Relaxed structures from a DFT study of (CH3)3CNH2 adsorbed on Ru(0001) precovered with 2.9 PF3 per nm²

They can include metastable forms and reference structures, such as a clean host or a free molecule. Learned potentials proposed many of the starting structures, and made any amorphous part.

A slab (C4F9H11NP3Ru64), relaxed in rev-vdW-DF2 with the first 32 atoms held:
92
Lattice="10.8425 0 0 -5.4212 9.3898 0 0 0 25" pbc="T T F"
Ru 0 1.565 6
Ru 2.711 1.565 6
Ru 5.421 1.565 6
Ru 8.132 1.565 6
Ru -1.355 3.912 6
Ru 1.355 3.912 6
Ru 4.066 3.912 6
Ru 6.777 3.912 6
Ru -2.711 6.26 6
Ru 0 6.26 6
Ru 2.711 6.26 6
Ru 5.421 6.26 6
Ru -4.066 8.607 6
Ru -1.355 8.607 6
Ru 1.355 8.607 6
Ru 4.066 8.607 6
Ru 1.355 0.783 8.138
Ru 4.066 0.783 8.138
Ru 6.777 0.783 8.138
Ru 9.487 0.783 8.138
Ru 0 3.13 8.138
Ru 2.711 3.13 8.138
Ru 5.421 3.13 8.138
Ru 8.132 3.13 8.138
Ru -1.355 5.477 8.138
Ru 1.355 5.477 8.138
Ru 4.066 5.477 8.138
Ru 6.777 5.477 8.138
Ru -2.711 7.825 8.138
Ru 0 7.825 8.138
Ru 2.711 7.825 8.138
Ru 5.421 7.825 8.138
Ru 2.725 1.557 10.248
Ru 5.429 6.254 10.249
Ru 0.001 1.567 10.29
Ru 5.428 1.556 10.267
Ru 8.135 1.558 10.26
Ru -1.348 3.906 10.289
Ru 1.354 3.908 10.288
Ru 4.067 3.916 10.255
Ru 6.792 3.912 10.267
Ru 2.719 6.248 10.26
Ru -2.702 6.25 10.271
Ru 0.004 6.261 10.26
Ru -4.068 8.604 10.257
Ru -1.344 8.606 10.268
Ru 1.354 8.606 10.266
Ru 4.079 8.609 10.265
Ru 1.361 0.775 12.308
Ru 4.067 0.786 12.325
Ru 6.775 0.778 12.323
Ru 9.487 0.772 12.325
Ru 2.726 3.124 12.305
Ru 8.124 3.118 12.325
Ru -1.352 5.481 12.334
Ru 1.364 5.487 12.315
Ru 4.072 5.476 12.318
Ru 6.774 5.479 12.322
Ru 0.003 7.822 12.327
Ru 5.424 7.822 12.32
Ru 0.01 3.127 12.403
Ru 2.716 7.82 12.447
Ru 5.419 3.134 12.45
Ru -2.713 7.834 12.453
N 0.379 3.086 14.611
P 5.268 3.137 14.635
P 2.71 7.723 14.635
P -2.795 8.052 14.63
H 1.17 3.739 14.717
H -1.711 4.847 14.659
H 0.79 2.153 14.761
H 8.589 2.363 14.762
F -3.456 9.346 15.315
F 3.877 3.438 15.367
F 2.191 6.416 15.399
F 5.614 1.835 15.478
F 6.135 4.145 15.51
F -3.567 6.992 15.527
F 4.065 7.868 15.46
F -1.462 8.082 15.497
F 1.873 8.761 15.499
C -1.138 4.756 15.607
H -0.34 5.514 15.614
C 9.162 2.297 15.708
H 9.576 1.278 15.778
C -0.579 3.347 15.751
H -1.84 4.98 16.423
H 8.455 2.441 16.538
C 0.225 3.227 17.054
H 1.042 3.963 17.082
H 0.657 2.219 17.158
H -0.428 3.408 17.92

A slab (C4F9H11NP3Ru64), relaxed in rev-vdW-DF2 with the first 32 atoms held:
92
Lattice="10.8425 0 0 -5.4212 9.3898 0 0 0 25" pbc="T T F"
Ru 0 1.565 6
Ru 2.711 1.565 6
Ru 5.421 1.565 6
Ru 8.132 1.565 6
Ru -1.355 3.912 6
Ru 1.355 3.912 6
Ru 4.066 3.912 6
Ru 6.777 3.912 6
Ru -2.711 6.26 6
Ru 0 6.26 6
Ru 2.711 6.26 6
Ru 5.421 6.26 6
Ru -4.066 8.607 6
Ru -1.355 8.607 6
Ru 1.355 8.607 6
Ru 4.066 8.607 6
Ru 1.355 0.783 8.138
Ru 4.066 0.783 8.138
Ru 6.777 0.783 8.138
Ru 9.487 0.783 8.138
Ru 0 3.13 8.138
Ru 2.711 3.13 8.138
Ru 5.421 3.13 8.138
Ru 8.132 3.13 8.138
Ru -1.355 5.477 8.138
Ru 1.355 5.477 8.138
Ru 4.066 5.477 8.138
Ru 6.777 5.477 8.138
Ru -2.711 7.825 8.138
Ru 0 7.825 8.138
Ru 2.711 7.825 8.138
Ru 5.421 7.825 8.138
Ru 2.725 1.557 10.248
Ru 5.43 6.256 10.249
Ru 0.003 1.569 10.289
Ru 5.428 1.556 10.268
Ru 8.133 1.561 10.26
Ru -1.346 3.909 10.289
Ru 1.354 3.911 10.29
Ru 4.067 3.916 10.257
Ru 6.789 3.91 10.271
Ru -2.703 6.247 10.267
Ru 2.716 6.248 10.265
Ru 0.008 6.261 10.26
Ru -4.068 8.605 10.255
Ru -1.344 8.607 10.267
Ru 1.356 8.609 10.266
Ru 4.081 8.606 10.26
Ru 1.368 0.773 12.306
Ru 4.064 0.78 12.325
Ru 6.78 0.781 12.327
Ru 9.483 0.77 12.315
Ru 2.719 3.129 12.309
Ru 8.13 3.125 12.334
Ru -1.349 5.491 12.325
Ru 1.365 5.483 12.325
Ru 4.069 5.476 12.32
Ru 6.774 5.479 12.322
Ru 0.003 7.829 12.323
Ru 5.425 7.82 12.318
Ru 0.008 3.124 12.404
Ru 2.718 7.823 12.447
Ru 5.412 3.127 12.453
Ru -2.715 7.825 12.45
N 0.224 2.825 14.612
P 5.179 3.09 14.629
P 2.8 7.878 14.634
P -2.793 7.957 14.635
H 0.052 1.814 14.718
H 8.5 3.761 14.655
H 1.238 2.933 14.763
H -0.458 5.468 14.762
F 3.726 3.017 15.313
F -3.739 9.023 15.366
F 3.673 8.982 15.397
F 5.817 1.92 15.498
F 5.71 4.288 15.527
F 3.354 6.633 15.461
F -3.247 6.708 15.511
F 1.484 8.083 15.5
F -1.489 8.294 15.479
H 8.602 2.242 15.614
C 8.863 3.311 15.605
C -0.116 5.004 15.708
C -0.48 3.526 15.751
H 0.974 5.152 15.778
H 8.318 3.811 16.419
H -0.592 5.546 16.538
H -0.209 1.813 17.082
C 0.022 2.889 17.055
H 1.111 3.017 17.162
H -0.463 3.365 17.919

A slab (C4F9H11NP3Ru64), relaxed in rev-vdW-DF2 with the first 32 atoms held:
92
Lattice="10.8425 0 0 -5.4212 9.3898 0 0 0 25" pbc="T T F"
Ru 0 1.565 6
Ru 2.711 1.565 6
Ru 5.421 1.565 6
Ru 8.132 1.565 6
Ru -1.355 3.912 6
Ru 1.355 3.912 6
Ru 4.066 3.912 6
Ru 6.777 3.912 6
Ru -2.711 6.26 6
Ru 0 6.26 6
Ru 2.711 6.26 6
Ru 5.421 6.26 6
Ru -4.066 8.607 6
Ru -1.355 8.607 6
Ru 1.355 8.607 6
Ru 4.066 8.607 6
Ru 1.355 0.783 8.138
Ru 4.066 0.783 8.138
Ru 6.777 0.783 8.138
Ru 9.487 0.783 8.138
Ru 0 3.13 8.138
Ru 2.711 3.13 8.138
Ru 5.421 3.13 8.138
Ru 8.132 3.13 8.138
Ru -1.355 5.477 8.138
Ru 1.355 5.477 8.138
Ru 4.066 5.477 8.138
Ru 6.777 5.477 8.138
Ru -2.711 7.825 8.138
Ru 0 7.825 8.138
Ru 2.711 7.825 8.138
Ru 5.421 7.825 8.138
Ru 5.418 1.568 10.243
Ru -2.718 6.268 10.243
Ru 4.056 8.611 10.25
Ru 0.007 1.556 10.275
Ru 2.713 1.569 10.289
Ru 8.142 1.563 10.269
Ru -1.345 3.906 10.266
Ru 1.356 3.91 10.273
Ru 4.064 3.908 10.288
Ru 6.79 3.906 10.264
Ru 0.009 6.254 10.271
Ru 2.72 6.261 10.274
Ru 5.427 6.252 10.265
Ru -4.053 8.608 10.265
Ru -1.343 8.596 10.265
Ru 1.362 8.597 10.269
Ru 4.059 0.743 12.308
Ru 1.359 0.779 12.324
Ru 9.494 0.805 12.323
Ru -0.013 3.105 12.327
Ru 8.138 3.123 12.325
Ru 5.457 3.153 12.307
Ru 1.364 5.495 12.335
Ru 4.079 5.489 12.316
Ru 6.751 5.452 12.316
Ru 0.002 7.822 12.328
Ru 2.701 7.804 12.326
Ru -2.692 7.858 12.321
Ru 2.72 3.133 12.406
Ru -1.379 5.483 12.446
Ru 6.766 0.785 12.453
Ru 5.42 7.834 12.452
P 6.716 0.734 14.639
N 3.147 3.111 14.595
H 1.205 5.018 14.63
P -1.751 5.51 14.605
P 5.399 7.975 14.634
H 3.994 3.698 14.655
H 3.483 2.154 14.763
H 0.505 2.525 14.87
F 7.607 5.565 15.194
F 5.37 1.093 15.441
F -4.104 8.266 15.445
F 1.585 8.779 15.436
F 4.528 9.081 15.38
F 7.661 1.672 15.503
F -1.288 4.303 15.534
H 2.643 5.616 15.518
F -1.158 6.668 15.52
F 4.913 6.75 15.533
C 1.792 4.921 15.57
C 1.105 2.484 15.797
C 2.255 3.483 15.755
H 1.487 1.457 15.907
H 1.136 5.234 16.393
H 0.434 2.695 16.64
C 3.1 3.372 17.035
H 3.96 4.058 16.999
H 3.474 2.346 17.173
H 2.491 3.635 17.911
